First-principles data

Task: estimate the r2SCAN+rVV10 result for a Cl atom (in Cl3HOW; bonded to W; accepting an H bond from O) of the adsorbed product of the step O-WCl4* + H2O → O-WCl3(OH)* + HCl (earlier: WCl5 binds at O-H and loses Cl as HCl) on hydroxylated α-cristobalite SiO2(101) (single silanols, 4.9 OH/nm²) (coverage 0.61 per nm²) (remark: the product may have lower forms).
Answer: bond length d(Cl-W) 2.43 Å, H···acceptor distance of the hydrogen bond accepted from O 2.12 Å and height above the topmost non-hydrogen atom of the adsorbate-free surface 1.2 Å

Q: What does r2SCAN+rVV10 give for a Cl atom (in Cl3OW; bonded to W) of reacted WOCl4 (split into Cl3OW (on O and Ru) and Cl (on Ru)) on Ru(0001) slab with an ordered (2×2) overlayer of O adatoms in threefold hcp positions (¼ monolayer) (coverage 0.99 per nm²) (remark: other products may be lower)?
A: The bond length d(Cl-W) is 2.30 Å and the height above the topmost non-hydrogen atom of the adsorbate-free surface is 3.2 Å.

Q: What does r2SCAN+rVV10 give for a Cl atom (in Cl3W; bonded to W) of reacted WCl5 (split into Cl3W (on W) and 2 × Cl (on W)) on uncovered (110) face of tungsten (coverage 0.88 per nm²) (remark: other products may be lower)?
A: The bond length d(Cl-W) is 2.32 Å and the height above the topmost non-hydrogen atom of the adsorbate-free surface is 4.0 Å.

Q: What does r2SCAN+rVV10 give for a Cl atom (in Cl4W; bonded to W, and to 2 Mo of the surface) of the adsorbed product of the step WCl5 → WCl4* + Cl* on uncovered (110) face of molybdenum (coverage 0.89 per nm²) (remark: the product may have lower forms)?
A: The bond length d(Cl-W) is 2.54 Å, the minimum adsorbate–substrate bond length d(Cl–Mo) is 2.56 Å, the longest adsorbate–surface Cl–Mo bond is 2.76 Å and the height above the topmost non-hydrogen atom of the adsorbate-free surface is 2.3 Å.

Task: estimate the r2SCAN+rVV10 result for a Cl atom (bonded to W; one of 3 alike) of intact adsorbed WCl6 on bare, unpassivated (110) RuAl (coverage 1.00 per nm²) (remark: at best metastable, as a reacted form is lower).
Answer: bond length d(Cl-W) 2.28 Å and height above the topmost non-hydrogen atom of the adsorbate-free surface 4.7 Å

Q: What does r2SCAN+rVV10 give for a Cl atom (in Cl4W; bonded to W, and to Ni of the surface; one of 2 alike) of reacted WCl6 (split into Cl4W (on Ni and Si) and 2 × Cl (on Si)) on NiSi(010) (clean surface, Pnma indexing, b = shortest axis) (coverage 0.89 per nm²) (remark: the thin slab distorts; the surface is metastable, as it has a lower form; other products may be lower)?
A: The bond length d(Cl-W) is 2.41 Å, the d(Cl–Ni_surf) is 2.30 Å and the height above the topmost non-hydrogen atom of the adsorbate-free surface is 2.3 Å.